At the GGA-PBEsol level, Ga2Al2PAs3 (space group P-4m2) (+1% biaxial strain in the (001) plane, other dimensions held) shows an electron band mass of 0.10 m₀. According to rSCAN, CuWSe4 (space group P2/m, #10) (remark: doubtful: it includes the strain energy of another functional's geometry) has a formation enthalpy of -0.2 eV/atom. At the LDA level, sodium bismuth titanate (space group R3, #146) (4 GPa) shows a ρ_calc of 6.421 g cm⁻³, an avg. NN distance r_NN of 1.959 Å and a shortest interatomic distance involving Bi of 2.346 Å. Experimentally, Na0.5Bi0.5TiO3 (alloy, rhombohedral perovskite, R3c) at ambient pressure has a density of 6.01 g/cm³ (ceramic, X-ray density, powder XRD Rietveld). At the MACE-MPA-0 (machine-learned potential) level, AlB4N4P (space group R3m, #160) shows a B_0 of 242 GPa. According to PET-OMat-S (machine-learned potential), GeSi3C4 (space group P3m1, #156) (at the lattice parameters of PbSi3C4) has a c44 of 128.0 GPa. According to r²SCAN, Ti4Nb2C3N3 (space group Pm, #6) (-0.8% equibiaxial strain in (001)) has an a of 5.284 Å, a unit-cell edge length b of 3.039 Å, a lattice constant c of 7.587 Å, a ρ_calc of 6.205 g cm⁻³, an avg. NN distance r_NN of 2.137 Å and a d_min(C–first shell) of 2.111 Å. At the PET-OMat-S (machine-learned potential) level, nickel monoboride (space group P6_3/mmc, #194) (+3% equibiaxial strain in (0001)) shows a frequency of the lowest Γ-point optical mode (negative values denote imaginary frequencies) of 185.3 1/cm. At the GGA-PBE level, a 2D sheet of Ga2SeS (ε_biax = +3% in plane) shows a conduction band minimum below the vacuum level of 4.4 eV. According to PET-OMat-S (machine-learned potential), Ag4CuNiSn2 (space group Pm, #6) has a formation enthalpy of 0.0 eV/atom. At the GGA-PBEsol level, karelianite (vanadium sesquioxide) (under +3% shear between [0001] and [1-100]) (remark: doubtful) shows a density of electronic states g(E) within roughly 0.2 eV on either side of the Fermi level of 0.320 states/eV per atom and an electron spin polarization in an energy window around E_F of 20.06 %. According to GGA-PBE, LiBiO3 (space group R-3c) has a formation enthalpy of -1.2 eV/atom. According to r²SCAN, BiRuO3 (space group R3c, #161) (under +2.25% shear between [0001] and [1-100]) has an avg. NN distance r_NN of 2.111 Å, a d_min(Ru–first shell) of 2.040 Å and a first-shell Ru bond distance (max.) of 2.084 Å. At the r²SCAN level, HfZr (space group P-6m2, #187) (-1.5% equibiaxial strain in (0001)) shows a volume per atom of 22 Å³ per atom. According to optB88-vdW, AuTlSe2 (space group I-4m2, #119) (+0.5% equibiaxial strain in (001)) has a volume per atom of 27 Å³ per atom. At the GGA-PBE level, PZT 50/50 (space group P4mm, #99) shows a formation enthalpy of -2.4 eV/atom. According to GGA-PBEsol, Ni2Cu3 (space group C2/m) (-0.75% biaxial strain in the (100) plane) has an a of 8.263 Å, a unit-cell edge length b of 2.466 Å, a lattice constant c of 6.048 Å, a ρ_calc of 9.471 g cm⁻³, an avg. NN distance r_NN of 2.443 Å and a d_min(Ni–first shell) of 2.429 Å.